Simulation summary

r2SCAN+rVV10 gives Pt2GdSi2 (P4/nmm, No. 129) an energy of formation of -1.15 eV/atom.
r2SCAN+U predicts that V3Li5Te7O30 (P1, No. 1) has an energy of formation of -1.60 eV/atom.
r2SCAN+rVV10 predicts that CdHg3O4 (C2/m, No. 12) has an energy of formation of -0.64 eV/atom.
DFT (r2SCAN) predicts that SnSiO4 (I41/amd, No. 141) (no spin) has an energy of formation of -2.30 eV/atom.
r2SCAN+U+rVV10 gives FeZrCl6 (C2/c) an energy of formation of -1.76 eV/atom.
DFT (r2SCAN) predicts that Ca2As (I4/mmm, No. 139) has an energy of formation of -1.12 eV/atom.
r2SCAN+U gives FeLi3SiO5 (C2, No. 5) an energy of formation of -2.38 eV/atom.
r2SCAN+rVV10 predicts that Ag3Na4Cl7 (R-3m, No. 166) has an energy of formation of -1.51 eV/atom.